compound	system	method	remark	result
aqueous oxidation of the Si-H bond of SiF3-H by peracetic acid with HF	multi-step oxidation pathway, 3 extra explicit waters, 1 mol L⁻¹ pre-associated etchant	ωB97M-V/C-PCM//B3LYP-D4	this method missed its lab check	Gibbs energy of activation at 25 °C taken as the largest increase from the reactants or any preceding minimum on or off the reaction path 86.8 kJ/mol; log10 of the Eyring rate constant per bond (s⁻¹) at 25 °C and 1 M preassociated etchant -2.4
aqueous oxidation of the Si-Sb bond of Si(OH)3-SbH2 (a cluster model of antimony-doped silicon) by H2O2	3 additional explicit water molecules, 1 M etchant, stepwise oxidation	ωB97M-V/SMD//B3LYP-D4	this method missed its lab check	Gibbs free energy barrier at 25 °C (largest rise from the reactants or any preceding minimum) 102.0 kJ/mol; per-bond log10 TST rate (rate in s⁻¹) for 1 M etchant at T = 25 °C -5.1; base-10 logarithm of the second-order rate constant per bond in L/(mol·s) from the Eyring equation at 25 °C and infinite dilution -5.1
aqueous-phase scission of the zirconium–oxygen bond in ZrF3-OZr(OH)3 (a molecular model for ZrO2) by H2O2 (whose oxygen–oxygen bond stays intact)	explicit solvation by 3 extra H2O, etchant conc. 1 M, alternate mechanism to the lowest found, via initial addition of the new ligand to the metal	LC-ωPBE-D3(BJ)/SMD//B3LYP-D4	this method missed its lab check; the metal has fewer neighbors than in many solids, so may react far more easily than its film; the metal may hold too few waters; ωB97M-V's barriers on metals are below measured ones; forms with a further bridge, which can be much lower, were left out	Gibbs free energy barrier at 25 °C (largest rise from the reactants or any preceding minimum) 57.3 kJ/mol
the aqueous cleavage of the Sc-O bond of Sc(OH)F(H2O)-OSc(OH)2(H2O) (a cluster model of Sc2O3) by OH⁻	3 further explicit waters, etchant at 1 mol/L, hydrolysis	LC-ωPBE-D3(BJ)/SMD//B3LYP-D4	this method missed its lab check; the metal has fewer neighbors than in many solids, so may react far more easily than its film; the metal may hold too few waters; ωB97M-V's barriers on metals are below measured ones; forms with a further bridge, which can be much lower, were left out	Gibbs free energy barrier at 25 °C (largest rise from the reactants or any preceding minimum) 33.2 kJ/mol; per-bond log10 TST rate (rate in s⁻¹) for 1 M etchant at T = 25 °C 7.0
the aqueous cleavage of the Ge-Si bond of GeH2F-SiH3 (a cluster model of SiGe) by HF2⁻	3 further explicit waters, etchant at 1 mol/L, an alternative to the lowest path found, direct path with no adduct	r2SCAN-D4/SMD//B3LYP-D4	this method missed its lab check; ωB97M-V's barriers for Ge and SiGe are far above those from measured etch rates	Gibbs free energy barrier at 25 °C (largest rise from the reactants or any preceding minimum) 142.4 kJ/mol
Hf-N scission by HF at an oxidized Hf nitride surface (aqueous, cluster model HfF3-NHHf(OH)3)	plus 3 explicit H2O, etchant conc. 1 M, route beginning with attachment of the incoming group to the metal	r2SCAN-D4/SMD//B3LYP-D4	this method missed its lab check; the metal has fewer neighbors than in many solids, so may react far more easily than its film; the metal may hold too few waters; ωB97M-V's barriers on metals are below measured ones; forms with a further bridge, which can be much lower, were left out	Gibbs free energy barrier at 25 °C (largest rise from the reactants or any preceding minimum) 64.4 kJ/mol; per-bond log10 TST rate (rate in s⁻¹) for 1 M etchant at T = 25 °C 1.5
oxidative attack of aqueous H2O2, together with NH3, on the Ge–Si bond of the SiGe model cluster GeH3-SiH3	multi-step oxidation pathway, 3 extra explicit waters, 1 mol L⁻¹ pre-associated etchant	LC-ωPBE-D3(BJ)/SMD//B3LYP-D4	this method missed its lab check; ωB97M-V's barriers for Ge and SiGe are far above those from measured etch rates	Gibbs free energy barrier at 25 °C (largest rise from the reactants or any preceding minimum) 103.0 kJ/mol; log10 of the Eyring rate constant per bond (s⁻¹) at 25 °C and 1 M preassociated etchant -5.2
Si-O scission by HF(aq) in SiF3-OGa(OH)2(H2O) (Ga silicate cluster)	3 added explicit waters, c(etchant) = 1 mol/L, along the associative path	ωB97M-V/SMD//B3LYP-D4	this method missed its lab check; the metal has fewer neighbors than in many solids, so may react far more easily than its film; the metal may hold too few waters; forms with a further bridge, which can be much lower, were left out	Gibbs free energy barrier at 25 °C (largest rise from the reactants or any preceding minimum) 34.3 kJ/mol; per-bond log10 TST rate (rate in s⁻¹) for 1 M etchant at T = 25 °C 6.8